1. tetragonal intermetallic AgSn4 (101) [P4/nbm], 4.4 Å film: DFT-PBEsol (remark: doubtful) near-Fermi-level density of states (DOS, window half-width ≈ 0.2 eV) 0.389 states/eV per atom
2. trigonal F2 O6 P2 Te1 [P-3]: DFT (LDA) conduction-band effective mass 1.21 mₑ
3. monoclinic Cs1 Se3 Te1 (001) [P2_1/c], 13.1 Å film: r2SCAN+D3(BJ) VBM depth below vacuum 3.88 eV
4. trigonal intermetallic CaCuIn [P31m], neutral vacancy on the Cu sublattice (next to 3 Ca and 6 In), 27-atom cell, from the pure elements: DFT-HSE06 (remark: doubtful: it includes the strain energy of another functional's geometry) formation energy 0.40 eV
5. rhombohedral hafnium molybdenum carbide Hf4MoC5 [R-3m], neutral vacancy on the C sublattice (site 2 of 3), 30-atom cell, from the pure elements: DFT-PBEsol formation energy 1.42 eV
6. rhombohedral lanthanum chromium arsenide LaCrAs2 (11-20) [R-3m], 4.0 Å film: DFT-PBEsol near-Fermi-level density of states (DOS, window half-width ≈ 0.2 eV) 0.577 states/eV per atom, electron spin polarization in an energy window around E_F 91.85 %, maximum site-projected spin moment 2.809 μ_B
7. orthorhombic intermetallic IrIn3 (100) [Pnma], 11.2 Å film: DFT-HSE06 (remark: doubtful: it includes the strain energy of another functional's geometry) surface energy γ 1.12 J/m2
8. CdZn6S7 [R3m], neutral H interstitial, 42-atom cell: DFT-HSE06 computed maximum gap around the Fermi energy 2.379 eV, computed energy gap between occupied and unoccupied states 0.000 eV
9. Nb2As3 [C2/m]: DFT-r2SCAN average volume per atom 19.4 Å^3/atom
10. triclinic S1 Se7 Sn8 [P1]: rev-vdW-DF2 formation energy -0.49 eV per atom
11. trigonal magnesium chromium fluoride MgCrF6 [P312], neutral vacancy on the F sublattice, 24-atom cell: DFT-HSE06 computed energy gap between occupied and unoccupied states 0.903 eV, total magnetic moment per cell 7 μ_B, maximum site-projected spin moment 2.460 μ_B
12. C15 TaV2, substitutional Nb impurity at the Ta site, 1 in 8: DFT-PBEsol ΔE_sub 0.19 eV
13. monoclinic intermetallic Ba11Sr3 [C2/m], substitutional La impurity at the Sr site (12-fold site), 1 in 6: r2SCAN+SOC (remark: doubtful: it includes the strain energy of another functional's geometry) ΔE_sub 0.56 eV
14. monoclinic barium arsenide BaAs3 [C2/m]: MACE-MPA-0 (machine-learned potential) average volume per atom 28.3 Å^3/atom
15. ZrBr2I2 [P-1], Ta substituting for Zr, 1 in 6: r2SCAN+D3(BJ) total magnetic moment per cell 1 μ_B, maximum site-projected spin moment 0.637 μ_B
16. K2NaCrF6 [Fm-3m], Co substituting for Cr, 1 in 4: r2SCAN+rVV10 (remark: doubtful: the moment doesn't fit the electron count, so bands are partly filled on this k-mesh) total magnetic moment per cell 12.87 μ_B, maximum site-projected spin moment 3.168 μ_B
17. rhombohedral cadmium mercury zinc selenide Cd2HgZn2Se5 (11-20) [R3m], 4.2 Å film: HISS VBM depth below vacuum 6.56 eV
18. trigonal cadmium aluminum tin oxide CdAl2SnO6 [P-3m1], neutral vacancy on the O sublattice (next to 3 Al), 30-atom cell, from the pure elements: LAK (remark: doubtful: it includes the strain energy of another functional's geometry) formation energy 6.99 eV
19. monoclinic intermetallic TaIr8Al27 [Cm], close pair: DFT-HSE06 (remark: doubtful: it includes the strain energy of another functional's geometry) binding energy E_b of the defect pair (negative for attraction) 0.044 eV
20. tetragonal lanthanum scandium bismuth antimonide La2Sc2BiSb [I4mm]: DFT-PBEsol lowest optical phonon frequency at Γ (imaginary shown as negative) 63.60 1/cm
21. tetragonal intermetallic Ti2WAl (110) [P4/mmm], 6.8 Å film: optB88-vdW computed energy band gap 0.00 eV
22. tetragonal tin germanide SnGe2 [I4_1/amd]: PBEsol+D3 near-Fermi-level density of states (DOS, window half-width ≈ 0.2 eV) 0.082 states/eV per atom
23. monoclinic barium calcium tantalum oxide Ba2CaTaO6 (010) [C2/m], 11.9 Å film: DFT-r2SCAN near-Fermi-level density of states (DOS, window half-width ≈ 0.2 eV) 0.969 states/eV per atom
24. TaNb2MoCo8 [P-4m2], V substituting for Nb, 1 in 4: MACE-MPA-0 (machine-learned potential) ΔE_sub 0.44 eV